First-principles data

formula	symmetry	system	theory	remark	⟨d⟩ from the As site to its 5 NNs [angstrom]
Ta2NbAsO10	Pm	-	DFT (PBE)	-	1.877
As2SiO5	#36	lattice fixed to that of Sb2SiO5	DFT (PBE)	doubtful	2.232